Crystal; Symmetry; Case; Functional; Remark; Result; experiment
PtS2Cl2; C2/m; uniaxial [010] strain of +1.6%; r²SCAN+D3(BJ); -; "elastic strain energy 1.765 meV per atom; longitudinal stress in uniaxial tension (+) or compression (−) 1.691 GPa"; -
Co2LiSn; Fm-3m; -; PBEsol; -; "density of states within about 0.2 eV of the Fermi energy 0.795 states/eV per atom; average electron speed at the Fermi level 3.044 10⁵ m/s; isotropic shear modulus μ (Hill approximation) 73.31 GPa; polycrystalline Young's modulus (Hill) 187.8 GPa; elastic stiffness coefficient c11 203.3 GPa; elastic stiffness coefficient c12 112.2 GPa"; -
HfIrRh2; P4/mmm; -; r2SCAN; -; average volume per atom 15.1 Å^3/atom; -
PdCu2; C2/m; +2.4% axial strain along [100] at fixed cross-section; r2SCAN; -; wavenumber of the lowest-lying optical phonon at the Brillouin zone centre (negative if imaginary) 98.46 cm-1; -
ordered AlP0.5As0.25Sb0.25; R3m; under 4 GPa; HSE06; -; calculated band gap 0.64 eV; -
BaCdCu; P-6m2; -; HSE06; -; average volume per atom 30.6 Å^3/atom; -
IrNiCuAl; F-43m; -; N12; -; "elastic stiffness coefficient c44 119.8 GPa; Poisson's ratio ν_H in the Hill approximation 0.370"; -
La2AlSi2; Immm; -; PET-MAD-S 1.6 (machine-learned potential); -; average volume per atom 23.3 Å^3/atom; -
MgBeGe2As2P2; C2; -; r2SCAN; -; average volume per atom 20.9 Å^3/atom; -
ordered Si0.5Ge0.1Sn0.4; R3m; -; GFN1-xTB (tight binding); -; average volume per atom 26.4 Å^3/atom; -
CaMgSi; F-43m; -; PET-MAD-S 1.6+D3(BJ) (machine-learned potential); -; "isotropic shear modulus μ (Hill approximation) 32.51 GPa; polycrystalline Young's modulus (Hill) 80.23 GPa; elastic stiffness coefficient c11 111.2 GPa; elastic stiffness coefficient c12 19.79 GPa; elastic stiffness coefficient c44 25.82 GPa; Poisson's ratio ν_H in the Hill approximation 0.234"; -
Ag; Fm-3m; -; SCAN; -; calculated band gap 0.00 eV; band gap 0 eV (a metal, no gap)
Mo3Cr; Immm; -; PBEsol; doubtful: two programs disagree under PBEsol; "polycrystalline shear wave velocity 3.488 km/s; θ_D^el 477.7 K"; -
B1 ZnO; -; +1.5% axial strain along [001] at fixed cross-section; DD-r²SCANH; -; calculated minimum vertical band gap 4.244 eV; unstrained ZnO (wurtzite, P63mc): band gap 3.37 eV
TaNb3AsBi3; Pmm2; -; rev-vdW-DF2; doubtful: it includes the strain energy of another functional's geometry; enthalpy of formation 0.26 eV atom⁻¹; -
Hf2GeS4Se2; Cm; -; r²SCAN+D3(BJ); doubtful: two programs disagree under rVV10; distance from S to its farthest first-shell neighbor 2.556 Å; -
MnFe7; Fm-3m; constrained to the MnNi7 lattice; HSE06; -; magnetization M 3.02 Bohr magnetons per atom; -
Ir2PtCuAl2; C2; -; HSE06; -; enthalpy of formation -0.60 eV atom⁻¹; -
CuAl; Pm-3m; +0.8% (001) biaxial strain; BEEF-vdW; doubtful: the k-mesh, or the interpolation on it, may be too coarse; "elastic strain energy -1.991 meV per atom; avg. in-plane stress (+ = tension) -2.726 GPa"; -
SrSbBiO6; P312; -; PBEsol; -; "wavenumber of the lowest-lying optical phonon at the Brillouin zone centre (negative if imaginary) 104.8 cm-1; relative permittivity ε_r (electronic contribution, averaged over directions) 4.029; zero-frequency electronic refractive index (directional average) 2.007; double refraction (n_e − n_o) -0.293"; -
Ti4PtLi; P4/mmm; -2.4% (110) biaxial strain; PBEsol+DMFT; -; calculated band gap 0.00 eV; -
SrLaO4; Cm; +2.25% (100) biaxial strain; WC; doubtful: the average over energy may be far from the value at the Fermi level itself, and can even change the other way; density of states within about 0.2 eV of the Fermi energy 1.103 states/eV per atom; -
BeCu2GeSe2S2; C2; -; SOGGA; -; average volume per atom 18.1 Å^3/atom; -
3R graphite (C); -; applied [1-100]–[11-20] shear of +1.12%; r²SCAN+rVV10; -; wavenumber of the lowest-lying optical phonon at the Brillouin zone centre (negative if imaginary) 881.8 cm-1; -